Within r2SCAN+rVV10, one adsorbed Al atom on the bare (110) surface of RuAl (unreacted with the surface) (remark: this method missed its lab check; the program warned about an electronic state; the slab's magnetism may be an artefact) is found to have a binding energy against the free atom (positive if bound) of 4.54 eV.
Within GGA-PBEsol, a single Zn adatom on the hydroxylated (0001) surface of α-Al2O3, 15.3 bridging OH groups per square nanometre (unreacted with the surface) (remark: the same calculation in r2SCAN+rVV10 missed its lab check) is found to have a binding energy against the free atom (positive if bound) of 0.14 eV.
a single Ti adatom on hydroxylated monoclinic HfO2(-111), with 2.3 terminal OH and 2.3 bridging OH per nm² (including any reaction with the surface) was studied in rev-vdW-DF2 (remark: the same calculation in r2SCAN+rVV10 missed its lab check; may include a change of the surface itself; it reacts with the surface, and a lower structure may well be missing), where its binding energy against the free atom (positive if bound) equals 2.58 eV.
a single niobium atom on the ruthenium (0001) surface covered by a full monolayer of hydrogen at fcc hollow sites (unreacted with the surface) was studied in GGA-PBEsol (remark: the same calculation in r2SCAN+rVV10 missed its lab check; rests on an intact structure that is metastable against reacting with the surface; the program warned about an electronic state), where its binding energy against the free atom (positive if bound) equals 6.10 eV.
Within GGA-PBEsol, a single Bi adatom on bare rutile TiO2(110) (unreacted with the surface) (remark: the same calculation in r2SCAN+rVV10 missed its lab check; depends on the slab's thickness) is found to have a binding energy against the free atom (positive if bound) of 1.04 eV.
a single Ti adatom on TiN(111), with a full layer of NH in the places of the next N (including any reaction with the surface) was studied in GGA-PBEsol (remark: the same calculation in r2SCAN+rVV10 missed its lab check; it reacts with the surface, and a lower structure may well be missing; an idealized termination), where its binding energy against the free atom (positive if bound) equals 6.78 eV.
Within GGA-PBEsol, one adsorbed Mn atom on the bare (100) surface of ZrN (unreacted with the surface) (remark: the same calculation in r2SCAN+rVV10 missed its lab check) is found to have a binding energy against the free atom (positive if bound) of 2.30 eV.
Within r2SCAN+rVV10, a single Re adatom on Si(111):CH3 with every top Si atom bearing one CH3 (unreacted with the surface) (remark: this method missed its lab check; rests on an intact structure that is metastable against reacting with the surface) is found to have a binding energy against the free atom (positive if bound) of 0.16 eV.
a single In_ad on bare, dimerized Ge(100) (buckled, p(2×2)) (unreacted with the surface) was studied in rev-vdW-DF2 (remark: the same calculation in r2SCAN+rVV10 missed its lab check), where its binding energy against the free atom (positive if bound) equals 2.44 eV.
a single W adatom on bare C54-TiSi2(001) (unreacted with the surface) was studied in GGA-PBEsol (remark: the same calculation in r2SCAN+rVV10 missed its lab check; rests on an intact structure that is metastable against reacting with the surface; the thin slab distorts; the surface is metastable, as it has a lower form), where its binding energy against the free atom (positive if bound) equals 6.02 eV.
one adsorbed Pt atom on the bare (100) surface of TiC (unreacted with the surface) was studied in RPBE (remark: the same calculation in r2SCAN+rVV10 missed its lab check), where its binding energy against the free atom (positive if bound) equals 3.93 eV.
Within HSE06+D3(BJ)//r2SCAN+rVV10, Pd/1T-HfS2 monolayer (single adatom) (unreacted with the surface) (remark: the same calculation in r2SCAN+rVV10 missed its lab check) is found to have a binding energy against the free atom (positive if bound) of 3.28 eV.
Within HSE06+D3(BJ)//r2SCAN+rVV10, a single Re adatom on monolayer MoSe2 (unreacted with the surface) (remark: the same calculation in r2SCAN+rVV10 missed its lab check; rests on an intact structure that is metastable against reacting with the surface) is found to have a binding energy against the free atom (positive if bound) of 1.24 eV.
Within rev-vdW-DF2, one antimony atom adsorbed on the bare (0001) face of β-phase Si3N4 (unreacted with the surface) (remark: the same calculation in r2SCAN+rVV10 missed its lab check; the surface is metastable, as it has a lower form) is found to have a binding energy against the free atom (positive if bound) of 3.13 eV.
Within GGA-PBEsol, Pd/1T-SnS2 monolayer (single adatom) (unreacted with the surface) (remark: the same calculation in r2SCAN+rVV10 missed its lab check) is found to have a binding energy against the free atom (positive if bound) of 3.88 eV.